Simulation summary

compound; symmetry; case; theory; computed E_gap [eV]
YLaAl2O6; P-3m1, No. 164; -; PBEsol; 3.45
ordered InP0.5As0.5; R3m, No. 160; -; rSCAN; 0.46
TiZrPTe2; -; 2D sheet, uniaxial strain ε_yy = +2.4%, y in-plane and ⊥ shortest lattice vector; rSCAN; 0.00
LaPd2P2; I4/mmm, No. 139; +3.6% biaxial strain parallel to (001); r2SCAN; 0.00